First-principles data

- clean W(110), reaction HfCp2Me2 → Hf(C5H5)2Me* + Me* (HfCp2Me2 = bis(cyclopentadienyl)dimethylhafnium) at a full inhibitor layer of ethanol (bound by EtOH → C2H5O* + ½ H2; 6.7 per nm²), less one molecule per cell,, 1.48 nm² cell, gas at 10 Pa: transition-state theory on rev-vdW-DF2//r²SCAN+rVV10 (remark: not checked against measurements; a product has no bond to the surface, and might desorb; an unconfirmed saddle; the reference layer relaxed to a lower form; with estimated vibrations) log10 of the reverse rate constant in s⁻¹ (250 °C) 1.1